Simulation summary

A surface Ga atom (bonded to 3 As, and to N of the adsorbate; 0.4 Å below the adsorbate-free surface's top heavy atom) beside intact adsorbed HNMe2 on clean GaAs(110) (at a coverage of 0.74/nm²) was studied in HSE06 ΔSCF on r²SCAN+rVV10 geometries (remark: its lab check passed, but had no case like this; its calibration, in a metal, may not carry over), where its binding energy Eb of the gallium 2p3/2 level with respect to the vacuum level of the surface without adsorbates (calibrated to one measured line) equals 1121.90 eV. An In atom (bonded to 5 O; 3.66 Å from the defect) at an O vacancy with one H 4.3 Å away (charge +1; as H on metal; the missing O was bonded to 3 Ga and 1 Zn; the metals nearest to the vacant site are Ga at 2.1 Å, Zn at 2.2 Å, Ga at 2.4 Å, Ga at 2.5 Å and Ga at 3.1 Å) in a-InGaZnO4 at a low density of 5.53 g/cm³ was studied in DFT (r2SCAN) (remark: such values missed their lab check, which had only other elements; a learned potential made the glass; the structure isn't a minimum in HSE06), where its quadrupole coupling constant C_Q of ¹¹⁵In equals 329 MHz and its EFG asymmetry parameter η equals 0.53. An O atom (bonded to 2 In and 1 Zn; 3.13 Å from the defect) at an O vacancy (charge 0; the missing O was bonded to 2 In and 2 Ga; nearest metals In at 1.9 Å, Ga at 2.1 Å, Ga at 2.2 Å, In at 2.4 Å and Zn at 2.9 Å) in a-InGaZnO (In:Ga:Zn = 2:1:2) was studied in DFT (r2SCAN) (remark: not checked against measurements; a learned potential made the glass; it may ionize in a larger cell; with the core hole its sign may differ), where its initial-state O 1s core-level shift (CLS) from the mean O binding energy in the defect-free film equals -0.23 eV and its O 1s binding energy shift in the initial-state approximation, relative to the same atom without the defect equals -0.01 eV. An ordered monolayer of the amine C8H19N (R-NH2 → RNH2*, R = octyl) on bare Pt(111) substrate (4.28 molecules/nm², 2 per cell) was studied in rev-vdW-DF2 (remark: this kind of calculation missed its lab check; such tilts were far too large), where its mean chain tilt from the substrate normal equals 41.5 deg.